Simulation summary

r²SCAN predicts that Ti₅N₆ (P3, #143) has a volume of 10.2 Å³/atom. r²SCAN gives the (021) C49 zirconium disilicide surface a surface energy of 1.44 J/m2. r²SCAN predicts that TaPt₈Cu₃ (C2/m, #12) has a net moment of 0.00 μB/atom. r2SCAN+rVV10 predicts that Ca₆Ga₂As₂Se₅ (R3m, #160) has a theoretical least direct gap of 0.91 eV. r2SCAN+rVV10 gives the (101) Sr₃PbSe₄ surface (I4/mmm, #139) a surface energy of 0.57 J/m2. HSE06 predicts that BaGaSbO (P63mc) has a theoretical least direct gap of 1.66 eV and a theoretical band gap with spin-orbit coupling of 1.44 eV. r²SCAN gives the (101) Ti₂VN₃ surface (Pnma, #62) a surface energy of 1.81 J/m2. r²SCAN predicts that the (102) Tm₂RuAl surface (P4/mmm, #123) has a surface energy of 1.47 J/m2. r²SCAN predicts that CaCoSi (P4/nmm) (elements: metals) has an energy of the cheapest swap of two unlike atoms of 2.69 eV. r²SCAN gives the (101̄1) C40 titanium disilicide surface (P6₂22, #180) a work function of 4.64 eV. Experimentally, TiSi2 (Fddd) has a work function of 3.95 eV. r2SCAN+rVV10 predicts that Mo₆Tc₃Tl (P4/nmm, #129) has a volume of 16.2 Å³/atom. r2SCAN+U+rVV10 gives NaNi₂ScO₆ (Cc, #9) a volume of 12.1 Å³/atom.